First-principles data

According to RPBE//r²SCAN+rVV10, the removal of one surface atom as TiF(g) on initially bare TiN(100), after adsorbing 2.8 F per nm² (0.71 nm² cell) (remark: not checked against measurements; an upper bound) has a lowest-energy removal cost among the sites examined, any ligands taken off the surface of 6.73 eV. At the r²SCAN+rVV10 level, a surface O atom (bonded to H and 3 Al; 0.1 Å below the adsorbate-free surface's top heavy atom) beside reacted HBr (split into Br (on Al) and H (on O)) on clean α-Al2O3(0001) (at a coverage of 0.73/nm²) (remark: other products may be lower) shows an O–H bond length of 0.97 Å, a shortest O-Al bond distance of 1.88 Å and a maximum O–Al bond length of 2.08 Å. At the r²SCAN+rVV10 level, the reaction Ga* + Hacac(g) → Ga(acac)* + H* (on O) at a top Ga atom (originally bonded to 3 O) on bare β-Ga2O3(010) (1.37 nm² cell) (remark: not checked against measurements; the surface is metastable, as it has a lower form) shows a reaction energy ΔE for taking up the ligand of -3.34 eV. At the DD-PBE0 level, O interstitial defect in a low-density amorphous InGaZnO4 network (5.24 g cm⁻³) (where the defect of charge 0 is a peroxide species, first O coordinated to Ga at 1.93 Å and In at 2.28 Å, second to Zn at 1.96 Å and In at 2.22 Å) (remark: a learned potential made the glass; not checked against measurements, and a related check on crystals missed; a single hole may be bound too weakly; one site in one model; a lower form of another sort isn't counted) shows an effective U of the defect of -0.62 eV. According to CCSD(T)//ωB97X-D3(BJ), the gas-phase dissociative ionization e⁻ + dmae → (CH3)2NCH2CHO + H⁺ + 2 e⁻ (parent molecule: 2-dimethylaminoethoxyl radical) (remark: not checked against measurements) has a reaction threshold energy from thermochemistry at 0 K of 14.30 eV. At the ωB97M-V//ωB97X-D3(BJ) level, the dissociation of PF2Cl⁻ into PFCl and F⁻ in the gas phase (remark: not checked against measurements) shows a dissociation energy (T = 0 K) of 2.58 eV. According to r²SCAN ΔSCF on r²SCAN+rVV10 geometries, an Al atom (bonded to H and 2 C, and to N of the surface) of intact adsorbed AlHMe2 on β-Si3N4(0001) with 6.0 NH2 and 6.0 NH per nm² (coverage 0.67 per nm²) (remark: its lab check passed, but had no case like this; its calibration, in a metal, may not carry over) has an Al 2p3/2 BE (vs. E_vac of the adsorbate-free surface, one-point calibration to experiment) of 76.31 eV. At the r²SCAN+rVV10 level, a C atom (in CH3Zn; bonded to 3 H and Zn, and to Ni of the surface) of reacted ZnMe2 (split into CH3Zn (on Ni and Si) and CH3 (on Si)) on bare (010) surface of NiSi (space group Pnma, b < a and b < c) (at a coverage of 0.89/nm²) (remark: the thin slab distorts; the surface is metastable, as it has a lower form; other products may be lower) shows a shortest C-H bond distance of 1.09 Å, a maximum C–H bond length of 1.10 Å, a C–Zn bond length of 2.05 Å, an interatomic distance of the C-Ni bond (adsorbate to substrate) of 2.27 Å and a height relative to the topmost heavy atom of the surface before adsorption of 2.3 Å. According to HSE06 ΔSCF on r²SCAN+rVV10 geometries, a C atom (in C10H24N3W; bonded to 3 H and N; one of 2 alike) of the adsorbed product of the step O-H* + W(NtBu)2(NMe2)2 → O-W(NtBu)2(NMe2)* + HNMe2 on (101) surface of α-cristobalite SiO2 with a single-silanol density of 4.9 nm⁻² (at a coverage of 0.61/nm²) (remark: not checked against measurements; the product may have lower forms) has a core-level C 1s binding-energy shift (relative to C bonded to 3 H and N in gaseous W(NtBu)2(NMe2)2) of 0.36 eV. At the rev-vdW-DF2 level, MeSO3H adsorbed on bare θ-TaN(0001), ending in Ta (coverage 1.12 per nm², reacted: split into CH3 (on Ta), S (on Ta), 2 × O (on Ta) and OH (on Ta), 1 S-C and 3 S-O bonds opened) (remark: the same calculation in r2SCAN+rVV10 missed its lab check; the surface is metastable, as it has a lower form; other products may be lower) shows a reaction energy for chemisorption from the gas, with reaction at the surface (negative = exothermic) of -15.51 eV. According to PBE0-D3(BJ)//ωB97X-D3(BJ), the gas-phase fragmentation of Ir(NH3) into atomic iridium and NH3 (remark: not checked against measurements) has a bond dissociation energy at 0 K of 0.94 eV. At the DD-PBE0 + transition-state theory with r²SCAN prefactors level, H interstitial in amorphous In-Ga-O (In:Ga = 1:2) (average of all samples) (remark: a learned potential made the glass; the activation energy is too high, to judge by measurements) shows a log10 D (cm²/s) at 100 °C, EF at the CBM, with trapping in charge state -1 of -20.8, a log10 D (cm²/s) at 200 °C, EF at the CBM, with trapping in charge state -1 of -16.6, a log10 D (cm²/s) at 300 °C, EF at the CBM, with trapping in charge state -1 of -13.9 and a log10 D (cm²/s) at 400 °C, EF at the CBM, with trapping in charge state -1 of -12.0. At the r²SCAN with semicore states level, an O atom (bonded to 3 In and 1 Zn at 1.94 to 2.34 Å) in amorphous In-Ga-Zn oxide (In:Ga:Zn = 1:1:2) (defect-free, quenched sample 1) (remark: such values missed their lab check; a learned potential made the glass) shows a ¹⁷O quadrupolar coupling constant C_Q of -2.80 MHz. At the r²SCAN+rVV10 level, the reaction MoCl5 → MoCl4* + Cl* at a full inhibitor layer of acetic acid (bound by AcOH → C2H3O2* + ½ H2; 6.8 per nm²) on bare Co(0001) surface (1.47 nm² of surface per supercell) (remark: not checked against measurements; a product has no bond to the surface, and might desorb; the inhibitors move aside, over an unknown barrier) shows a reaction energy to the adsorbed products, relative to the separated reactants of -1.45 eV. At the unimolecular rate theory on ωB97M-V//PBE0-D3(BJ) level, gaseous SiCl3OC(CH3)(CHC(CH3)(O)) (10 Pa in 100 Pa of N2) (remark: this method missed its lab check on main-group rates; faster routes may be missing) shows a lg(k/s⁻¹) at 100 °C, total for one-step unimolecular decomposition of -28.4, a lg(k/s⁻¹) at 200 °C, total for one-step unimolecular decomposition of -19.1, a lg(k/s⁻¹) at 300 °C, total for one-step unimolecular decomposition of -13.1, a lg(k/s⁻¹) at 400 °C, total for one-step unimolecular decomposition of -8.7 and a temperature at which the total single-step unimolecular decomposition rate constant reaches 0.01 s⁻¹ of 620 °C. According to ωB97M-V/SMD//B3LYP-D4, the aqueous cleavage of the Si-N bond of Si(SiH3)(NH2)2-NHSiH3 (a cluster model of silicon-rich nitride) by F⁻ (3 further explicit waters, etchant at 1 mol/L, associative path) (remark: this method missed its lab check) has a Gibbs free energy of the reactant complex relative to the separated reactants at 25 °C of 26.4 kJ/mol, a ΔG_TS1 relative to the sum of the isolated reactants (Si–F bond making, T = 25 °C) of 58.8 kJ/mol, a G_rel of the 1st intermediate (adduct, T = 25 °C, referenced to separated reactants) of 34.8 kJ/mol, a relative Gibbs energy of the adduct INT2 (25 °C, separated reactants as zero) of 66.6 kJ/mol and a product-complex free energy at 25 °C, referenced to the free reactants of 10.5 kJ/mol. At the PW6B95-D3(BJ)//ωB97X-D3(BJ) level, the oxidative addition reaction RhCl(CO)2 + CH4 → RhH(CH3)Cl(CO)2 in the gas phase (remark: the same calculation in ωB97M-V missed its lab check on transition metals' reaction enthalpies) shows a ΔH_rxn at 298 K of 61.9 kJ/mol. At the r²SCAN+rVV10//rev-vdW-DF2 level, Mo(111) with adsorbed BH2OH (remark: the same calculation in rev-vdW-DF2 missed its lab check on binding energies) shows a free energy of adsorption with harmonic vibrational contributions at 200 °C and 10 Pa of -0.96 eV, a free energy of adsorption with harmonic vibrational contributions at 300 °C and 10 Pa of -0.70 eV and a free energy of adsorption with harmonic vibrational contributions at 400 °C and 10 Pa of -0.44 eV. According to HSE06 on r²SCAN+rVV10 geometries, w-Al0.67Sc0.33N:Ga with Ga at 8.33% of cation sites (film orientation (0001), biaxial strain 0%, one Al28Sc16Ga4N48 SQS, switching path: uniform, via layered hexagonal) has a computed bandgap (at the transition state) of 2.64 eV. According to HSE06 (partly with r²SCAN force constants) + T-matrix and Boltzmann transport, a Mo substitutional on Ga in 3C-gallium(III) phosphide (q = +1, S = 2/2, without phonon–carrier scattering, n_def = 1×10²⁰ cm⁻³) (remark: the same calculation in r2SCAN missed its lab check on dopants that give free carriers; leaves out scattering by the defect's spin or reorientation; from a small supercell, whose images affect the defect strongly) has an average inverse relaxation time for phonon-defect scattering at 0.5 THz (mass term only) of 0.0013 ns⁻¹, an average inverse relaxation time for phonon-defect scattering at 1 THz (mass term only) of 0.024 ns⁻¹, an average inverse relaxation time for phonon-defect scattering at 1.5 THz (mass term only) of 0.17 ns⁻¹, an average inverse relaxation time for phonon-defect scattering at 2 THz (mass term only) of 0.98 ns⁻¹ and an average inverse relaxation time for phonon-defect scattering at 3 THz (mass term only) of 14 ns⁻¹. According to r²SCAN + Boltzmann transport with a constant mean free path, α-titanium aluminum carbide 312 (after r2SCAN structural relaxation) (remark: not checked against measurements) has a Δρ⊥/ρ0 (orbital, averaged over three axes, Bλ = 100 T·nm) of 2.9 %, a Δρ⊥/ρ0 (orbital, averaged over three axes, Bλ = 1000 T·nm) of 59 %, an orbital LMR at B × MFP = 100 T nm (mean of three axes) of 1.2 % and an orbital LMR at B × MFP = 1000 T nm (mean of three axes) of 15 %. At the HSE06 on r²SCAN+rVV10 geometries level, GaN with 16.7% cation-site Y doping in the layered-hexagonal (h-BN-type) phase, layers held planar (in-plane lattice fixed to that of wurtzite (0001) at 0% biaxial strain, one Ga40Y8N48 special quasirandom structure) (remark: this method missed its lab check) shows a computed bandgap (counting any defect levels) of 2.87 eV. According to DFT (PBEsol), a rutile cell of 8 TiO2 formula units in which hafnium replaces 1 of the titanium atoms (C2/m phase, (001) film, biaxial strain of 0%) (remark: not checked against measurements) has a computed bandgap of 1.99 eV. According to ωB97M-V//ωB97X-D3(BJ), gaseous InBr2(C2H4) (name: dibromo(ethylene)indium) (remark: not checked against measurements) has an adiabatic electron affinity (EA_a) of 3.11 eV.